Computed values

compound  symmetry  functional  main component Vzz of the EFG tensor at O [×10²¹ V/m²]  EFG asymmetry parameter η at the O site  O NQCC (absolute value) [MHz]  highest-frequency O NQR line [MHz]  main component Vzz of the EFG tensor at Cl [×10²¹ V/m²]  EFG asymmetry parameter η at the Cl site
C₁₁H₈ClN₃O  P-1  r2SCAN+rVV10  -15.4  0.19  9.53  2.84  34.8  0.08